Simulation summary

a-Si3N4 with 4.3 NH2/nm² and 4.3 NH/nm², reaction [C2H2N3]* + HfCl4 → Cl* + [C2H2N3]HfCl3 at a full inhibitor layer of 1,2,4-triazole (bound by triazole + NH2* → C2H2N3* + NH3; 3.4 per nm²), less one molecule per cell,, 1.16 nm² periodic slab, gas held at 10 Pa
functional: transition-state theory on rev-vdW-DF2//r²SCAN+rVV10
remark: not checked against measurements; from a constrained structure, not a true saddle; its edge-sharing tetrahedra may be unusually reactive; one patch of a glass that a learned potential made; the slab has a lower form; with estimated vibrations
log10 of the net rate per site in s⁻¹ at 150 °C, ignoring competing reactions: -13.7
log10 of the net rate per site in s⁻¹ at 250 °C, ignoring competing reactions: -8.6
log10 of the net rate per site in s⁻¹ at 350 °C, ignoring competing reactions: -5.1

InGaZnO4 in P2/m, Al on Ga's site next to interstitial O, Ga and Zn ordered in rows, charge +1, spin 1/2, about Cs symmetry, nucleus: In with 6 O at 2.13 to 2.36 Å, 2.36 Å from the atom with the most spin
functional: DD-PBE0 on HSE06 geometries
remark: the isotropic part lacks core polarization
isotropic part of the ¹¹⁵In hyperfine interaction: -12.4 MHz
b(¹¹⁵In) (A∥ = a + 2b): -0.57 MHz

the Σ7 (321)[-111] symmetric tilt grain boundary in fcc Ag
functional: r2SCAN meta-GGA
remark: not checked against measurements
Griffith work of fracture to the crystal's plain, relaxed surfaces: 1.62 J m⁻²
bulk W_sep on the GB planes: 2.16 J m⁻²

gas-phase reaction SiMe3(CH2Ph) → SiMe3 + CH2Ph
functional: CCSD(T)//PBE0-D3(BJ)
bond dissociation enthalpy at 298 K: 335.8 kJ/mol

an O vacancy near the interface of amorphous HfO2 on amorphous Al2O3, 3.1 Å into the amorphous Al2O3 from interface 2, at a site bonded to 3 Al, Fermi level at the VBM of amorphous HfO2, against O2 molecules
functional: HSE06 hybrid DFT
remark: one site in one model; the defect moves or rebonds away from this site; not converged with the cell's size; a lower structure may be missing; not checked against measurements
E_f (q = +2): -1.67 eV

low quartz (SiO2), complex formed by a zirconium atom occupying a silicon lattice site and a vacancy on the oxygen sublattice, charge +1, spin 1/2, about C1 symmetry, nucleus: O with 2 Si at 1.61 Å, 3.77 Å from the atom with the most spin
functional: r²SCAN on HSE06 geometries
remark: this charge is never the stable one
C_Q(¹⁷O): -4.92 MHz
∫(ρ↑ − ρ↓) dV over the atom's Voronoi cell: 0.004 electrons

wz-AlN:Ca,Ta with 4.17% Ca and 2.08% Ta as percentages of all cation sites, 0 GPa, Al45Ca2TaN48 quasirandom supercell, single configuration
functional: r²SCAN+rVV10
ECN of Al: 4.0
mean bond distance of Al to its bonded neighbours: 1.894 Å
ECN of Ca: 4.0
mean bond distance of Ca to its bonded neighbours: 2.221 Å
ECN of Ta: 4.0
mean bond distance of Ta to its bonded neighbours: 1.942 Å

aqueous cleavage of the Sn-O bond of Sn(OH)3-OGa(OH)2(H2O) (a cluster model of an oxide of In, Ga, Zn or Sn, such as IGZO or ITO) by HF, 3 added explicit waters, c(etchant) = 1 mol/L, via initial addition of the new group to the metal
functional: PBE0-D3(BJ)/SMD//B3LYP-D4
remark: this method missed its lab check; the metal has fewer neighbors than in many solids, so may react far more easily than its film; the metal may hold too few waters; ωB97M-V's barriers on metals are below measured ones; forms with a further bridge, which can be much lower, were left out
ΔG‡ at 25 °C (maximum rise in G from the reactants or any prior minimum): 48.8 kJ/mol
common logarithm of the transition-state theory (TST) rate per bond per second in 1 molar etchant at 25 °C: 4.2

4H-SiC, rhenium atom occupying a carbon lattice site, Wyckoff 2a site, 4-fold coordinated by Si, mean neighbour distance 1.89 Å
functional: G₀W₀@r²SCAN + r²SCAN relaxation energies
remark: spin-orbit coupling matters here, and is left out; less sure for a partly filled d or f shell; an unsure finite-size correction; a charge may not be stable; the host's gap may be too narrow; not converged with the cell's size; not checked against measurements
(+2/+3) defect level above the top of the valence band: 0.67 eV

one V atom on free-standing graphene with a divacancy whose 4 rim atoms are replaced by N and O in turn, where it lands
functional: r²SCAN+rVV10
QTAIM charge of V: 1.36 e
Hirshfeld atomic spin moment, V: 2.76 μ_B
net magnetic moment (spin): 3 μ_B
minimum V–N distance: 1.97 Å
minimum V–O distance: 2.01 Å

amorphous oxide with a metal composition of In:Ga:Zn = 1:4:1, Zn atom (bonded to 4 O at 1.92 to 2.00 Å), no defects, quench #2
functional: r2SCAN meta-GGA
remark: such values missed their lab check; a learned potential made the glass
⁶⁷Zn NMR quadrupolar coupling parameter C_Q: -11.7 MHz
quadrupolar asymmetry parameter η_Q: 0.59

clean Rh(111) surface, N atom (bonded to 2 C and Ta; one of 2 alike) of intact adsorbed Ta(NMe2)5, surface coverage 1.01 nm⁻²
functional: r²SCAN on r²SCAN+rVV10 geometries
remark: at best metastable, as a reacted form is lower; the hole is probably overscreened in this small cell; a charge-transfer final state, so the main line may lie higher
Bader atomic charge q(N) in the core-hole final state, hole charge counted: -1.17 e
Bader electrons gained by the adsorbate upon core-hole creation (overestimates the charge transfer): 0.82